Nb₃GaN in Cmcm, ε_biax = +1.6% in the (001) plane
functional: optPBE-vdW
N(E) within ~0.2 eV of E_F: 0.496 states/eV per atom

ScNbMn₂ in P4/mmm
functional: DFT (r2SCAN)
N(E) within ~0.2 eV of E_F: 1.123 states/eV per atom
spin polarisation near the Fermi level: -50.87 %
largest on-site spin moment: 2.951 μB

Hf₆CoGa₂ in P6̄2m, at p = 8 GPa
functional: DFT (LDA)
N(E) within ~0.2 eV of E_F: 1.024 states/eV per atom

TaIrCo₆ in P4/mmm
functional: SOGGA
N(E) within ~0.2 eV of E_F: 1.392 states/eV per atom
spin polarisation near the Fermi level: 13.23 %
largest on-site spin moment: 0.969 μB